We ran r2SCAN+rVV10 on the band of the O-H stretch of OH bonded to La and Si (one mode per cell) at the reacting site after the step La-O-H* + HfCl4 → La-O-HfCl3* + HCl (earlier: LaCp3 binds at O-H and loses Cp as CpH, then H2O replaces the grafted group's Cp with OH, releasing CpH (twice)) on hydroxylated (101) face of α-cristobalite SiO2 with 4.9 OH nm⁻² present as single silanols (computational cell 1.6 nm² in area) (remark: such values missed their lab check in r2SCAN+rVV10; the product may have lower forms) and found that its vibrational frequency in the harmonic approximation is 3776 1/cm, its fundamental frequency in the Morse oscillator model is 3587 1/cm and its ω_harm (D in place of H) is 2751 1/cm.